TiPtAl (space group P-62m) was studied in r2SCAN, where its permittivity at 633 nm (ε1) equals -0.35 and its permittivity at 633 nm (ε2) equals 27. monoclinic Pd3Pt2Bi2 (space group C2/m) was studied in r2SCAN, where its absorption of a small sphere in water (400 to 700 nm) equals 16 μm²/μm³ and its absorption of a small sphere in water (700 to 1350 nm) equals 4.3 μm²/μm³. Within r²SCAN+rVV10 shifted to the HSE06 gap, triclinic C13H14O2S2 (space group P-1) is found to have a refractive index at 589 nm (nearly perpendicular to the bc plane) of 1.82, a refractive index at 589 nm (at 27° from c) of 1.91 and a refractive index at 589 nm (at 13° from b) of 2.05. tetragonal NaCdScF6 (space group P42nm) was studied in r2SCAN, where its distance to the next valence band equals 0.00 eV. Within r2SCAN, orthorhombic Pd3Ag2Zn (space group Cmmm) is found to have an elastic constant (C11) of 219 GPa, an elastic constant (C12) of 71.3 GPa, an elastic constant (C13) of 137 GPa, an elastic constant (C22) of 220 GPa, an elastic constant (C23) of 135 GPa and an elastic constant (C33) of 153 GPa. Within r2SCAN, trigonal Sc4Rh2Pd3 (space group P-3m1) is found to have a states at the Fermi level per eV per atom of its element (Sc 3d) of 0.56, a states at the Fermi level per eV per atom of its element (Rh 4d) of 0.35 and a states at the Fermi level per eV per atom of its element (Pd 4d) of 0.20. cubic Tl2AgIrCl6 (space group Fm-3m) was studied in r²SCAN + SOC, where its valence spin splitting equals 0.00 meV, its valence spin splitting coefficient α equals 0.00 eV Å, its conduction spin splitting equals 0.00 meV and its conduction spin splitting coefficient α equals 0.00 eV Å. orthorhombic CaYAgSe2S (space group Cmcm) was studied in r2SCAN, where its distance to the next valence band equals 0.04 eV. Within HSE06, tetragonal Ra2LuO3Cl (space group P4/nmm) is found to have a theoretical band gap of 4.89 eV. Sc3Fe2Ge3 (space group Cmcm) was studied in r2SCAN, where its electrons per atom (filled shells, Sc 3d) equals 1.9, its band centre from the Fermi level (filled shells, Sc 3d) equals -1.87 eV, its electrons per atom (filled shells, Fe 3d) equals 6.8, its band centre from the Fermi level (filled shells, Fe 3d) equals -2.43 eV, its electrons per atom (filled shells, Ge 4s) equals 1.4 and its band centre from the Fermi level (filled shells, Ge 4s) equals -9.16 eV. Within r²SCAN+rVV10, CsRbSiSe3 (space group C2/m) is found to have a hole mass (along b) of 1.6 m_e, a hole mass (normal to the ab plane) of 2.0 m_e and a hole mass (along a) of 3.1 m_e. Within r²SCAN + SOC, cubic ordered ZnTe0.125Se0.875 (space group F-43m) is found to have a valence split off energy of 0.50 eV, a valence spin splitting of 0.00 meV and a conduction spin splitting of 0.00 meV. Within r2SCAN, CaCuAgSi2 (space group I-4m2) is found to have a permittivity at 633 nm (ε1) of 1.2 and a permittivity at 633 nm (ε2) of 7.3. Within r2SCAN, half-Heusler YPdBi (space group F-43m) is found to have a theoretical least direct gap slope with log volume of -6.59 eV and a hydrostatic bulk modulus of 86.3 GPa. Within r2SCAN, tetragonal DyOs2Si2 (space group I4/mmm) is found to have a states at the Fermi level per eV per atom of its element (Dy 5d) of 0.55, a states at the Fermi level per eV per atom of its element (Os 5d) of 0.69 and a states at the Fermi level per eV per atom of its element (Si 3p) of 0.14. Within r2SCAN, orthorhombic La2RhSi (space group Amm2) is found to have a resistivity times mean free path along worst axis of 30.4 ×10⁻¹⁶ Ω m². triclinic C7H13CoN12 (space group P-1) was studied in r2SCAN, where its r2SCAN gap without the coupling equals 2.22 eV. monoclinic Co3Ti3Te2O16 (space group Cm) was studied in r²SCAN+U, where its volume equals 11.6 Å³/atom. Within r2SCAN, hexagonal TaVSi (space group P-62m) is found to have an interband ε2 (0.5 eV) of 51, an interband ε2 (0.75 eV) of 34, an interband ε2 (1 eV) of 31, an interband ε2 (1.25 eV) of 28, an interband ε2 (1.5 eV) of 29 and an interband ε2 (2 eV) of 33. Within r2SCAN, orthorhombic TlCuUS3 (space group Cmcm) is found to have an energy above hull of 0.0 meV/atom, a cohesive energy of 4.57 eV/atom, a density of 6.90 g/cm³ and a formation energy with spin-orbit coupling of -1.164 eV/atom. Recoil-free γ-ray resonance absorption by tin-119 in trigonal SnGe2Se3 (space group P3m1) was studied in r²SCAN+rVV10, where its isomer shift against CaSnO3 or SnO2 (Sn) equals 3.52 mm/s, its quadrupole splitting (Sn) equals 0.36 mm/s, its field gradient Vzz (Sn) equals -4.34 ×10²¹ V/m² and its field gradient's asymmetry (Sn) equals 0.00. cubic Ba2LaVO6 (space group Fm-3m) was studied in r2SCAN, where its energy above hull equals 157 meV/atom, its cohesive energy equals 6.06 eV/atom and its density equals 6.11 g/cm³. monoclinic AgBi2SnSe4 (space group P2/m) was studied in r²SCAN+rVV10, where its plasma frequency equals 3.84 eV, its rms Fermi velocity equals 6.89 ×10⁵ m/s, its resistivity times mean free path equals 24.6 ×10⁻¹⁶ Ω m², its lowest plasma frequency equals 3.01 eV, its highest plasma frequency equals 4.98 eV and its resistivity times mean free path along best axis equals 15.5 ×10⁻¹⁶ Ω m². Within r2SCAN, hexagonal Ta2NbAlB8 (space group P6/mmm) is found to have a shear modulus of 166 GPa, a Young's modulus of 411 GPa, a Poisson ratio of 0.24, a density of 8.71 g/cm³, a hydrostatic bulk modulus of 260 GPa and a universal anisotropy index of 0.85.